- F⁻ attack on a Ti(OH)3-OTi(OH)3 cluster representing TiO2 with Ti–O bond rupture in aqueous medium, microsolvated with 1 extra explicit H₂O, c(etchant) = 1 mol L⁻¹, new group adds to the metal first: ωB97M-V/C-PCM//B3LYP-D4 (remark: this method missed its lab check; the metal has fewer neighbors than in many solids, so may react far more easily than its film; the metal may hold too few waters; with so few waters the barrier may be far off; ωB97M-V's barriers on metals are below measured ones; forms with a further bridge, which can be much lower, were left out) ΔG‡(25 °C, largest rise from reactants or any earlier minimum) 38.9 kJ/mol, log₁₀(k_TST/s⁻¹) per bond (25 °C, [etchant] = 1 M) 6.0
- Si dangling bond plus H, back-bonded to two Si and one O, near the interface of an Al2O3/SiO2 stack on Si(001), in the silicon, 0.6 Å away from interface 1 with SiO2, top (001) face: HSE06 (remark: one site in one model; shallow levels aren't counted; a lower structure may be missing) single stable charge state over the full range of E_F in the Si gap 0.00 e
- α-aluminium oxide in R-3c, no. 167, Os substitutional on Al, charge +2, spin 3/2, about C3 symmetry, nucleus: Al with 6 O at 1.80 to 2.07 Å, 2.9 Å from the atom with the most spin, mean of 3 alike: HSE06 quadrupole coupling constant C_Q(²⁷Al) -3.63 MHz, η 0.16, ∫(ρ↑ − ρ↓) dV over the atom's Voronoi cell 0.004 electrons, N_s↑ − N_s↓ in the atom's PAW sphere 0.002 electrons, net p-electron spin within the atom's projector augmented-wave sphere 0.001 electrons
- clean rutile GeO2 (110) surface, ordered monolayer of the thiol C18H38S (R-SH → RS* + H*, R = octadecyl, H* on a surface anion), 3-molecule cell, 4.2 molecules/nm²: rev-vdW-DF2 (remark: this kind of calculation missed its lab check; sensitive to the slab's thickness; such tilts were far too large; not every molecule is bonded to the surface; protons moved, so the layer isn't quite the equation's product) average tilt of the tails away from the perpendicular to the surface 41 degrees